Simulation summary

polar orthorhombic (Pca21) HfO2 with Al on 6.25% of the cation sites and compensating vacancies on 1.56% of the O sites, clamped to the polar phase's (001) plane at 0% biaxial strain, in its own lowest orientation, one quasi-random Hf30Al2O63 cell; DFT-PBEsol (remark: not checked against measurements); minimum pseudocubic lattice parameter: 4.998 Å; intermediate pseudo-cubic cell parameter: 5.032 Å; longest pseudocubic lattice parameter: 5.219 Å
ZrO$_{2}$ in the tetragonal P42/nmc structure with Al replacing 6.25% of the cations, charge-balanced by vacancies on 1.56% of the O sites, in-plane lattice fixed to the polar phase's (111) plane at +3% biaxial strain, most stable orientation of this phase, one Zr$_{30}$Al$_{2}$O$_{63}$ special quasirandom structure; DFT (r2SCAN) (remark: not checked against measurements; the tetragonal cell is distorted, and is tetragonal only on average); minimum pseudocubic lattice parameter: 5.120 Å; intermediate pseudo-cubic cell parameter: 5.137 Å; longest pseudocubic lattice parameter: 5.271 Å